According to DFT (r2SCAN), A15 V3Ir (+1.5% [001]/[110] shear strain) has a DOS within ~0.2 eV of E_F of 0.515 states/eV per atom, an E_strain of 1.046 meV atom⁻¹ and a tangential stress of 1.665 GPa.
At the PET-OMat-S (machine-learned potential) level, the Pd-Au-Cu compound Pd2AuCu3 [P4/mmm] shows an elastic stiffness constant C11 of 149.9 GPa, an elastic stiffness constant C12 of 151.1 GPa, an elastic stiffness constant C13 of 138.2 GPa, an elastic stiffness constant C33 of 179.8 GPa and an elastic stiffness constant C44 of 82.89 GPa.